Q: What does MACE-MPA-0 (machine-learned potential) give for a neutral vacant Si site (VSi) in CPb$_{3}$Si$_{2}$ (space group I$\bar{4}$m2) (30-atom cell, from the pure elements)?
A: The formation energy is -0.65 eV.

Task: estimate the DFT (PBE) result for a neutral vacant B site (VB) (site 3 of 4) in ordered W$_{0.5}$Mo$_{0.5}$B$_{2}$ (space group R3m) (24-atom cell, from the pure elements) (remark: doubtful: it includes the strain energy of another functional's geometry).
Answer: formation energy 0.04 eV